L12 Pt3Sn was studied in DFT (r2SCAN), where its density of states N(E) averaged over approximately E_F ± 0.2 eV equals 0.273 states/eV per atom and its avg. Fermi velocity v_F equals 3.202 10⁵ m/s.
Within DFT-PBE, TiSi (space group Cmmm, No. 65) (under biaxial strain of +4.5% in the (001) plane, other dimensions fixed) is found to have a density of states N(E) averaged over approximately E_F ± 0.2 eV of 0.664 states/eV per atom, a strain-induced change in total energy of 45.76 meV per atom and an average of the two in-plane principal stresses (tension taken as positive) of 10.21 GPa.
GeSb2Se2Te2 (space group R-3m, No. 166) (at p = 4 GPa) was studied in revTPSS, where its density of states N(E) averaged over approximately E_F ± 0.2 eV equals 0.440 states/eV per atom.
B2 TiRu (space group Pm-3m, No. 221) (at p = 1.5 GPa) was studied in DFT-PBE, where its density of states N(E) averaged over approximately E_F ± 0.2 eV equals 0.257 states/eV per atom and its avg. Fermi velocity v_F equals 7.140 10⁵ m/s.
VNb3P4 (space group Pmm2) was studied in DFT (r2SCAN) (remark: doubtful), where its density of states N(E) averaged over approximately E_F ± 0.2 eV equals 0.244 states/eV per atom.
Within rev-vdW-DF2, Mn3Te4 (space group R-3m, No. 166) (constrained to the Pt3Te4 lattice) is found to have a density of states N(E) averaged over approximately E_F ± 0.2 eV of 0.832 states/eV per atom, a spin polarisation in the vicinity of the Fermi level of 25.84 % and a maximum spin magnetic moment on a single atom of 3.345 μB.
Mo3Pd (space group Pm-3m, No. 221) (constrained to the Mo3Ni lattice) was studied in SCAN, where its density of states N(E) averaged over approximately E_F ± 0.2 eV equals 0.697 states/eV per atom.
Within DFT-PBEsol, Fe3Li3Se4 (space group Cm, No. 8) ((001)-plane biaxial strain: -1.5%) is found to have a density of states N(E) averaged over approximately E_F ± 0.2 eV of 0.802 states/eV per atom, a spin polarisation in the vicinity of the Fermi level of -13.22 %, a maximum spin magnetic moment on a single atom of 2.673 μB, a strain-induced change in total energy of 1.839 meV per atom and an average of the two in-plane principal stresses (tension taken as positive) of -1.240 GPa.
SrCu2Ga (space group R-3m, No. 166) (+0.5% strain applied along the [0001] axis) was studied in DFT-PBE, where its density of states N(E) averaged over approximately E_F ± 0.2 eV equals 0.479 states/eV per atom and its avg. Fermi velocity v_F equals 6.315 10⁵ m/s.
Within DFT (r2SCAN), La2FeAlO6 (space group P4/mmm) (at 5 GPa) is found to have a density of states N(E) averaged over approximately E_F ± 0.2 eV of 0.235 states/eV per atom and a spin polarisation in the vicinity of the Fermi level of -50.41 %.
TaAl (space group P4/mmm, No. 123) was studied in DFT-PBEsol (remark: doubtful), where its density of states N(E) averaged over approximately E_F ± 0.2 eV equals 0.344 states/eV per atom.
Within r2SCAN+rVV10, MoReTe4 (space group P-6m2) is found to have a density of states N(E) averaged over approximately E_F ± 0.2 eV of 0.318 states/eV per atom, a spin polarisation in the vicinity of the Fermi level of 77.95 % and a maximum spin magnetic moment on a single atom of 1.013 μB.